Simulation summary

Calculations on monoclinic CuZnF4 (C2/c, No. 15) with DFT (r2SCAN) yield an rms displacement u_rms of Cu along [100] at T = 298 K of 0.086 Å, a b-axis RMS displacement of Cu at 298 K of 0.118 Å, a u_rms,∥c(Cu, 298 K) of 0.089 Å, an rms displacement u_rms of Zn along [100] at T = 298 K of 0.084 Å, a b-axis RMS displacement of Zn at 298 K of 0.115 Å and a u_rms,∥c(Zn, 298 K) of 0.086 Å. With r2SCAN+rVV10, we obtain for trigonal Sr3SeS2 (P-3m1, No. 164) a u_rms,∥c(Sr, 298 K) of 0.092 Å, an rms vibrational amplitude of strontium in a direction perpendicular to c at 298 K of 0.092 Å, a u_rms,∥c(Se, 298 K) of 0.092 Å, an rms vibrational amplitude of selenium in a direction perpendicular to c at 298 K of 0.093 Å, a u_rms,∥c(S, 298 K) of 0.094 Å and an rms vibrational amplitude of sulfur in a direction perpendicular to c at 298 K of 0.093 Å. With DFT (r2SCAN), we obtain for orthorhombic UVSe3 (Pnma, No. 62) an rms displacement u_rms of U along [100] at T = 298 K of 0.074 Å, a b-axis RMS displacement of U at 298 K of 0.109 Å, a u_rms,∥c(U, 298 K) of 0.097 Å, an rms displacement u_rms of V along [100] at T = 298 K of 0.088 Å, a b-axis RMS displacement of V at 298 K of 0.087 Å and a u_rms,∥c(V, 298 K) of 0.092 Å. Calculations on rhombohedral HfTa(PO4)3 (R3c, No. 161) with DFT (r2SCAN) yield a u_rms,∥c(Hf, 298 K) of 0.069 Å, an rms vibrational amplitude of hafnium in a direction perpendicular to c at 298 K of 0.066 Å, a u_rms,∥c(Ta, 298 K) of 0.065 Å, an rms vibrational amplitude of tantalum in a direction perpendicular to c at 298 K of 0.061 Å, a u_rms,∥c(P, 298 K) of 0.079 Å and an rms vibrational amplitude of phosphorus in a direction perpendicular to c at 298 K of 0.071 Å. With r2SCAN+U, we obtain for monoclinic BaTi3(BO3)4 (C2, No. 5) an rms displacement u_rms of B along [100] at T = 298 K of 0.077 Å, a b-axis RMS displacement of B at 298 K of 0.069 Å, a u_rms,∥c(B, 298 K) of 0.072 Å, an rms displacement u_rms of O along [100] at T = 298 K of 0.092 Å, a b-axis RMS displacement of O at 298 K of 0.081 Å and a u_rms,∥c(O, 298 K) of 0.085 Å. With DFT (r2SCAN), we obtain for β-Y2Si2O7 an rms displacement u_rms of O along [100] at T = 298 K of 0.083 Å, a b-axis RMS displacement of O at 298 K of 0.098 Å and a u_rms,∥c(O, 298 K) of 0.089 Å. Calculations on rhombohedral BaZn2(AsO4)2 (R-3, No. 148) with DFT (r2SCAN) yield a u_rms,∥c(Ba, 298 K) of 0.116 Å, an rms vibrational amplitude of barium in a direction perpendicular to c at 298 K of 0.105 Å, a u_rms,∥c(Zn, 298 K) of 0.107 Å, an rms vibrational amplitude of zinc in a direction perpendicular to c at 298 K of 0.078 Å, a u_rms,∥c(As, 298 K) of 0.085 Å and an rms vibrational amplitude of arsenic in a direction perpendicular to c at 298 K of 0.068 Å. With DFT (r2SCAN), we obtain for Cs2HgF4 (I4/mmm) a u_rms,∥c(Cs, 298 K) of 0.132 Å, an rms vibrational amplitude of cesium in a direction perpendicular to c at 298 K of 0.168 Å, a u_rms,∥c(Hg, 298 K) of 0.126 Å, an rms vibrational amplitude of mercury in a direction perpendicular to c at 298 K of 0.108 Å, a u_rms,∥c(F, 298 K) of 0.179 Å and an rms vibrational amplitude of fluorine in a direction perpendicular to c at 298 K of 0.202 Å. With r2SCAN+rVV10, we obtain for pilsenite (Bi4Te3) a u_rms,∥c(Bi, 298 K) of 0.132 Å, an rms vibrational amplitude of bismuth in a direction perpendicular to c at 298 K of 0.113 Å, a u_rms,∥c(Te, 298 K) of 0.111 Å and an rms vibrational amplitude of tellurium in a direction perpendicular to c at 298 K of 0.103 Å. Calculations on ErSF (P4/nmm) with DFT (r2SCAN) yield a u_rms,∥c(Er, 298 K) of 0.073 Å, an rms vibrational amplitude of erbium in a direction perpendicular to c at 298 K of 0.066 Å, a u_rms,∥c(S, 298 K) of 0.073 Å, an rms vibrational amplitude of sulfur in a direction perpendicular to c at 298 K of 0.070 Å, a u_rms,∥c(F, 298 K) of 0.082 Å and an rms vibrational amplitude of fluorine in a direction perpendicular to c at 298 K of 0.088 Å. With r2SCAN+rVV10, we obtain for orthorhombic La2AgAlTe5 (Cmc21, No. 36) an rms displacement u_rms of Ag along [100] at T = 298 K of 0.164 Å, a b-axis RMS displacement of Ag at 298 K of 0.197 Å, a u_rms,∥c(Ag, 298 K) of 0.252 Å, an rms displacement u_rms of La along [100] at T = 298 K of 0.091 Å, a b-axis RMS displacement of La at 298 K of 0.121 Å and a u_rms,∥c(La, 298 K) of 0.108 Å. Calculations on orthorhombic SrZn2 (Imma, No. 74) with DFT (r2SCAN) yield an rms displacement u_rms of Sr along [100] at T = 298 K of 0.119 Å, a b-axis RMS displacement of Sr at 298 K of 0.118 Å, a u_rms,∥c(Sr, 298 K) of 0.122 Å, an rms displacement u_rms of Zn along [100] at T = 298 K of 0.120 Å, a b-axis RMS displacement of Zn at 298 K of 0.133 Å and a u_rms,∥c(Zn, 298 K) of 0.125 Å.